crystal, functional, remark, result
Ta18.4Al5.6Zr5.6Si1.6O68.8 glass, r2SCAN+rVV10, a learned potential made the glass; this method failed its lab check; its conductivities tend to be low, thermal conductivity at 600 K from Allen-Feldman theory 0.888 W m⁻¹ K⁻¹
"antimony-tellurium-selenium glass (33 at.% Sb, 35 at.% Te and 32 at.% Se)", r2SCAN+rVV10, a learned potential made the glass; this method failed its lab check; its conductivities tend to be low, thermal conductivity at 600 K from Allen-Feldman theory 0.172 W m⁻¹ K⁻¹
Al29.2P4.5Si3.7O62.5 glass, r2SCAN+rVV10, a learned potential made the glass; this method failed its lab check; its conductivities tend to be low, thermal conductivity at 100 K from Allen-Feldman theory 0.478 W m⁻¹ K⁻¹; thermal conductivity at 150 K from Allen-Feldman theory 0.734 W m⁻¹ K⁻¹; thermal conductivity at 200 K from Allen-Feldman theory 0.931 W m⁻¹ K⁻¹; thermal conductivity at 250 K from Allen-Feldman theory 1.08 W m⁻¹ K⁻¹; thermal conductivity at 400 K from Allen-Feldman theory 1.32 W m⁻¹ K⁻¹; thermal conductivity at 500 K from Allen-Feldman theory 1.41 W m⁻¹ K⁻¹
Ti22.9Nb8.9O68.2 glass, r2SCAN+rVV10, a learned potential made the glass; this method failed its lab check; its conductivities tend to be low, thermal conductivity at 100 K from Allen-Feldman theory 0.477 W m⁻¹ K⁻¹; thermal conductivity at 150 K from Allen-Feldman theory 0.686 W m⁻¹ K⁻¹; thermal conductivity at 200 K from Allen-Feldman theory 0.838 W m⁻¹ K⁻¹; thermal conductivity at 250 K from Allen-Feldman theory 0.948 W m⁻¹ K⁻¹; thermal conductivity at 400 K from Allen-Feldman theory 1.13 W m⁻¹ K⁻¹; thermal conductivity at 500 K from Allen-Feldman theory 1.19 W m⁻¹ K⁻¹
Hf18.6Al13.7Nb2.8O64.9 glass, r2SCAN+rVV10, a learned potential made the glass; this method failed its lab check; its conductivities tend to be low, thermal conductivity at 600 K from Allen-Feldman theory 1.04 W m⁻¹ K⁻¹
amorphous Ta48W26Ge17Ti9 oxide, r2SCAN+rVV10, a learned potential made the glass; the cells have voids; this method failed its lab check; its conductivities tend to be low, thermal conductivity at 600 K from Allen-Feldman theory 0.640 W m⁻¹ K⁻¹
"germanium-tellurium-selenium glass (28 at.% Ge, 17 at.% Te and 55 at.% Se)", r2SCAN+rVV10, a learned potential made the glass; this method failed its lab check; its conductivities tend to be low, thermal conductivity at 600 K from Allen-Feldman theory 0.140 W m⁻¹ K⁻¹
amorphous Hf82Sc18 oxynitride with 24% N, r2SCAN+rVV10, a learned potential made the glass; this method failed its lab check; its conductivities tend to be low, thermal conductivity at 600 K from Allen-Feldman theory 0.965 W m⁻¹ K⁻¹
amorphous Hf51Al26Ti23 oxide, r2SCAN+rVV10, a learned potential made the glass; this method failed its lab check; its conductivities tend to be low, thermal conductivity at 600 K from Allen-Feldman theory 1.06 W m⁻¹ K⁻¹
Si27.9Mg4.6Al2.8O64.7 glass, r2SCAN+rVV10, a learned potential made the glass; this method failed its lab check; its conductivities tend to be low, thermal conductivity at 600 K from Allen-Feldman theory 1.20 W m⁻¹ K⁻¹
Si21.4Ca12.2Al4.6O61.8 glass, r2SCAN+rVV10, a learned potential made the glass; this method failed its lab check; its conductivities tend to be low, thermal conductivity at 600 K from Allen-Feldman theory 0.983 W m⁻¹ K⁻¹
Zn28.3Ge10.9Ga4.3O56.5 glass, r2SCAN+rVV10, a learned potential made the glass; this method failed its lab check; its conductivities tend to be low, thermal conductivity at 600 K from Allen-Feldman theory 0.795 W m⁻¹ K⁻¹
"SiCN:H glass (17 at.% Si, 23 at.% C, 18 at.% N and 42 at.% H, 2.080 g/cc)", r2SCAN+rVV10, a learned potential made the glass; this method failed its lab check; its conductivities tend to be low, thermal conductivity at 100 K from Allen-Feldman theory 0.367 W m⁻¹ K⁻¹; thermal conductivity at 150 K from Allen-Feldman theory 0.552 W m⁻¹ K⁻¹; thermal conductivity at 200 K from Allen-Feldman theory 0.685 W m⁻¹ K⁻¹; thermal conductivity at 250 K from Allen-Feldman theory 0.782 W m⁻¹ K⁻¹; thermal conductivity at 400 K from Allen-Feldman theory 0.945 W m⁻¹ K⁻¹; thermal conductivity at 500 K from Allen-Feldman theory 1.00 W m⁻¹ K⁻¹
germanium-sulfur glass (41 at.% Ge and 59 at.% S), r2SCAN+rVV10, a learned potential made the glass; this method failed its lab check; its conductivities tend to be low, thermal conductivity at 100 K from Allen-Feldman theory 0.180 W m⁻¹ K⁻¹; thermal conductivity at 150 K from Allen-Feldman theory 0.203 W m⁻¹ K⁻¹; thermal conductivity at 200 K from Allen-Feldman theory 0.215 W m⁻¹ K⁻¹; thermal conductivity at 250 K from Allen-Feldman theory 0.222 W m⁻¹ K⁻¹; thermal conductivity at 400 K from Allen-Feldman theory 0.230 W m⁻¹ K⁻¹; thermal conductivity at 500 K from Allen-Feldman theory 0.233 W m⁻¹ K⁻¹
Ta16.6Ga8.3Ti7O68.1 glass, r2SCAN+rVV10, a learned potential made the glass; this method failed its lab check; its conductivities tend to be low, thermal conductivity at 600 K from Allen-Feldman theory 0.892 W m⁻¹ K⁻¹
"germanium-selenium-sulfur glass (14 at.% Ge, 36 at.% Se and 50 at.% S)", r2SCAN+rVV10, a learned potential made the glass; this method failed its lab check; its conductivities tend to be low, thermal conductivity at 100 K from Allen-Feldman theory 0.120 W m⁻¹ K⁻¹; thermal conductivity at 150 K from Allen-Feldman theory 0.127 W m⁻¹ K⁻¹; thermal conductivity at 200 K from Allen-Feldman theory 0.131 W m⁻¹ K⁻¹; thermal conductivity at 250 K from Allen-Feldman theory 0.133 W m⁻¹ K⁻¹; thermal conductivity at 400 K from Allen-Feldman theory 0.135 W m⁻¹ K⁻¹; thermal conductivity at 500 K from Allen-Feldman theory 0.135 W m⁻¹ K⁻¹
Al23Si14.1O62.8 glass, r2SCAN+rVV10, a learned potential made the glass; this method failed its lab check; its conductivities tend to be low, thermal conductivity at 600 K from Allen-Feldman theory 1.36 W m⁻¹ K⁻¹
Hf26Ta4.9Zr1.6O67.5 glass, r2SCAN+rVV10, a learned potential made the glass; this method failed its lab check; its conductivities tend to be low, thermal conductivity at 100 K from Allen-Feldman theory 0.409 W m⁻¹ K⁻¹; thermal conductivity at 150 K from Allen-Feldman theory 0.566 W m⁻¹ K⁻¹; thermal conductivity at 200 K from Allen-Feldman theory 0.688 W m⁻¹ K⁻¹; thermal conductivity at 250 K from Allen-Feldman theory 0.778 W m⁻¹ K⁻¹; thermal conductivity at 400 K from Allen-Feldman theory 0.927 W m⁻¹ K⁻¹; thermal conductivity at 500 K from Allen-Feldman theory 0.973 W m⁻¹ K⁻¹
Zr13.5La13.2Hf9.9O57.1N6.3 glass, r2SCAN+rVV10, a learned potential made the glass; this method failed its lab check; its conductivities tend to be low, thermal conductivity at 100 K from Allen-Feldman theory 0.405 W m⁻¹ K⁻¹; thermal conductivity at 150 K from Allen-Feldman theory 0.550 W m⁻¹ K⁻¹; thermal conductivity at 200 K from Allen-Feldman theory 0.654 W m⁻¹ K⁻¹; thermal conductivity at 250 K from Allen-Feldman theory 0.727 W m⁻¹ K⁻¹; thermal conductivity at 400 K from Allen-Feldman theory 0.837 W m⁻¹ K⁻¹; thermal conductivity at 500 K from Allen-Feldman theory 0.869 W m⁻¹ K⁻¹
amorphous Al70Si30 oxide, r2SCAN+rVV10, a learned potential made the glass; this method failed its lab check; its conductivities tend to be low, thermal conductivity at 600 K from Allen-Feldman theory 1.54 W m⁻¹ K⁻¹
amorphous In51Ge22Si14Zn13 oxide, r2SCAN+rVV10, a learned potential made the glass; this method failed its lab check; its conductivities tend to be low, thermal conductivity at 600 K from Allen-Feldman theory 0.721 W m⁻¹ K⁻¹
"phosphorus-tellurium-selenium glass (5 at.% P, 52 at.% Te and 43 at.% Se)", r2SCAN+rVV10, a learned potential made the glass; this method failed its lab check; its conductivities tend to be low, thermal conductivity at 100 K from Allen-Feldman theory 0.130 W m⁻¹ K⁻¹; thermal conductivity at 150 K from Allen-Feldman theory 0.134 W m⁻¹ K⁻¹; thermal conductivity at 200 K from Allen-Feldman theory 0.136 W m⁻¹ K⁻¹; thermal conductivity at 250 K from Allen-Feldman theory 0.137 W m⁻¹ K⁻¹; thermal conductivity at 400 K from Allen-Feldman theory 0.137 W m⁻¹ K⁻¹; thermal conductivity at 500 K from Allen-Feldman theory 0.138 W m⁻¹ K⁻¹
amorphous Ta80Ge20 oxide, r2SCAN+rVV10, a learned potential made the glass; this method failed its lab check; its conductivities tend to be low, thermal conductivity at 100 K from Allen-Feldman theory 0.357 W m⁻¹ K⁻¹; thermal conductivity at 150 K from Allen-Feldman theory 0.473 W m⁻¹ K⁻¹; thermal conductivity at 200 K from Allen-Feldman theory 0.554 W m⁻¹ K⁻¹; thermal conductivity at 250 K from Allen-Feldman theory 0.613 W m⁻¹ K⁻¹; thermal conductivity at 400 K from Allen-Feldman theory 0.716 W m⁻¹ K⁻¹; thermal conductivity at 500 K from Allen-Feldman theory 0.752 W m⁻¹ K⁻¹
Ta27.1Hf1.7O71.2 glass, r2SCAN+rVV10, a learned potential made the glass; this method failed its lab check; its conductivities tend to be low, thermal conductivity at 600 K from Allen-Feldman theory 0.779 W m⁻¹ K⁻¹